DFT results

compound, case, functional, remark, bond dissociation energy at 0 K [eV]
the gas-phase dissociation RhCp(C2Me2) → Rh(C2Me2) + Cp, C2Me2: 2-butyne, B2GP-PLYP-D3(BJ)//ωB97X-D3(BJ), not checked against measurements, 4.11
gas-phase dissociation Al(NEtMe)2 → Al(NEtMe) + NEtMe, -, r²SCAN-D4//ωB97X-D3(BJ), not checked against measurements, 2.04
the gas-phase dissociation BCl(NMe2)2 → B(NMe2)2 + Cl, -, r²SCAN-D4//ωB97X-D3(BJ), not checked against measurements, 5.07
reaction MnH(CO)4(g) → Mn(CO)4(g) + H(g), -, ωB97M-V//ωB97X-D3(BJ), not checked against measurements; a ground state's spin is unsure, 2.89
loss of CO from Cr(CO)6 to give Cr(CO)5 in the gas phase, -, ωB97M-V//ωB97X-D3(BJ), not checked against measurements, 1.64
the gas-phase dissociation InMe2(Me-amd) → InMe2 + Me-amd, "Me-amd: N,N'-dimethylacetamidinato", B2GP-PLYP-D3(BJ)//ωB97X-D3(BJ), not checked against measurements, 3.78
the gas-phase dissociation GeHMe2Cl → GeMe2Cl + H, -, B2GP-PLYP-D3(BJ)//ωB97X-D3(BJ), not checked against measurements, 3.47
gas-phase dissociation TeH(tBu) → Te(tBu) + H, -, CCSD(T)//ωB97X-D3(BJ), not checked against measurements, 2.73
gas-phase dissociation ZnEt2(OMe2) → ZnEt2 + Me2O, -, B2GP-PLYP-D3(BJ)//ωB97X-D3(BJ), not checked against measurements, 0.29
gas-phase dissociation CF3C≡CF → CF3CC + F, parent molecule: tetrafluoropropyne, ωB97M-V//ωB97X-D3(BJ), not checked against measurements, 5.82
gas-phase dissociation BMe2I → BMe2 + I, -, B2GP-PLYP-D3(BJ)//ωB97X-D3(BJ), not checked against measurements, 3.66
gas-phase dissociation SiH3(NEt2) → SiH2(NEt2) + H, -, r²SCAN-D4//ωB97X-D3(BJ), not checked against measurements, 3.55
reaction TaOCl3(g) → TaOCl2(g) + Cl(g), -, CCSD(T)//ωB97X-D3(BJ), not checked against measurements, 4.83
loss of CO from FeH(CO) to give FeH in the gas phase, -, PBE0-D3(BJ)//ωB97X-D3(BJ), not checked against measurements, 1.60
gas-phase dissociation 2-C4F6 → CF3CCCF2 + F, parent molecule: hexafluoro-2-butyne, CCSD(T)//ωB97X-D3(BJ), not checked against measurements, 5.00
reaction WCl4(g) → WCl3(g) + Cl(g), -, ωB97M-V//ωB97X-D3(BJ), not checked against measurements, 3.80